a film of TiN(100) [Fm-3m] on NaBr(100) [Fm-3m], fit 2 was studied in r2SCAN+rVV10 with HSE06 band edges (remark: this method failed a lab check: a barrier's change between two metals on one substrate), where its electron barrier height equals 1.06 eV and its hole barrier height equals 4.28 eV.
Within r2SCAN+rVV10 with HSE06 band edges, a film of Ag2SO4(011) [Fddd] on SiGe(110) [F-43m] is found to have a valence band offset of Ag2SO4 with respect to SiGe of -2.99 eV and a conduction band offset of Ag2SO4 with respect to SiGe of -0.836 eV.
Within r2SCAN+rVV10, Ru(0001) on a PbO(001) substrate (remark: this method failed a lab check: a work of adhesion's change between two substrates) is found to have an ideal work of separation of 1.15 J m-2, an adhesion energy Wad (capped at twice the metal's surface energy) of 1.15 J m-2 and a Young's contact angle of 130 degrees.
Within r2SCAN+rVV10 with HSE06 band edges, a film of LiI(100) [Fm-3m] on BaGeO3(001) [P212121] is found to have a valence band offset of LiI with respect to BaGeO3 of 1.65 eV and a conduction band offset of LiI with respect to BaGeO3 of 1.11 eV.
Within r2SCAN+rVV10, R-3c LaAlO3(01-12) on F-43m AlP(100), fit 2 is found to have a minimum interfacial distance of 1.73 Å.
Within r2SCAN+rVV10, La4Ti3O12(10-14) [R-3] on a Si(100) [Fd-3m] substrate is found to have an ideal work of separation of 1.65 J m-2, a minimum interfacial distance of 1.69 Å and a dipole-induced potential shift at the interface of -2.38 eV.
a film of GeTe(11-20) [R3m] on PtS(112) [P42/mmc], fit 2 was studied in r2SCAN+rVV10 with HSE06 band edges, where its valence band offset of GeTe with respect to PtS equals 0.563 eV and its conduction band offset of GeTe with respect to PtS equals -0.298 eV.
Within r2SCAN+rVV10 with HSE06 band edges, a film of Ir(100) [Fm-3m] on KN3(001) [I4/mcm] (remark: this method failed a lab check: a barrier's change between two metals on one substrate) is found to have an electron barrier height of 3.58 eV and a hole barrier height of 1.94 eV.
Sn(110) [I41/amd] on a HfIr3(100) [Pm-3m] substrate, fit 3 was studied in r2SCAN+rVV10, where its ideal work of separation equals 3.75 J m-2, its minimum interfacial distance equals 2.64 Å and its work function difference (Sn minus HfIr3) equals -0.641 eV.
Within r2SCAN+rVV10, I41md NbP(101) on Fm-3m K2PtCl6(111) is found to have a minimum interfacial distance of 2.36 Å and a dipole-induced potential shift at the interface of -0.803 eV.
a film of Bi2SiO5(100) [Cmc21] on CuScO2(11-20) [P63/mmc] was studied in r2SCAN+rVV10 with HSE06 band edges, where its valence band offset of Bi2SiO5 with respect to CuScO2 equals -1.82 eV and its conduction band offset of Bi2SiO5 with respect to CuScO2 equals -1.74 eV.
Nb(110) [Im-3m] on a BaZnOS(110) [Cmcm] substrate, fit 3 was studied in r2SCAN+rVV10, where its minimum interfacial distance equals 2.05 Å and its dipole-induced potential shift at the interface equals 1.58 eV.
a film of ZnAl2Se4(001) [I-4] on Si(100) [Fd-3m], fit 2 was studied in r2SCAN+rVV10 with HSE06 band edges, where its valence band offset of ZnAl2Se4 with respect to Si equals -1.54 eV and its conduction band offset of ZnAl2Se4 with respect to Si equals 0.570 eV.
B2 CaCd (110) (space group Pm-3m) was studied in r²SCAN, where its E_vac − EF equals 3.17 eV.
FeNi3(111) [Pm-3m] on a Hf(0001) [P63/mmc] substrate was studied in r2SCAN+rVV10, where its ideal work of separation equals 4.81 J m-2, its minimum interfacial distance equals 2.45 Å and its work function difference (FeNi3 minus Hf) equals 0.581 eV.
the 2D heterostructure MoTe2/MoSeS was studied in r2SCAN+rVV10 with HSE06 band edges, where its conduction band offset of MoTe2 with respect to MoSeS equals 0.573 eV.